Calculated properties

180° domain wall on the (10-10) plane in wurtzite CuI, zigzag IDB*, +3% biaxial strain in the c-plane by PBEsol (remark: not checked against measurements; the functionals may have ended in unlike forms of the wall) -> domain wall energy density 37.7 mJ/m²
180° domain wall on (010) in polar orthorhombic (Pca21) ZrO2, with the tetragonal pattern reversed and the polar layers in register, which is locally Pbca by RPA@r2SCAN on r2SCAN+rVV10 geometries (remark: not checked against measurements; in a short cell, with convergence untested) -> domain wall energy density -24 mJ/m², Eb for whole-wall migration by one step, oxygen staying within its cation tetrahedron 472.0 mJ/m²